First-principles data

WHf<sub>2</sub> in No. 65 | DFT (PBE) | near-Fermi-level density of states (DOS, window half-width ≈ 0.2 eV): 1.305 states/eV per atom
ReTiS<sub>2</sub>Te<sub>2</sub> in No. 156 | MS2 | near-Fermi-level density of states (DOS, window half-width ≈ 0.2 eV): 0.643 states/eV per atom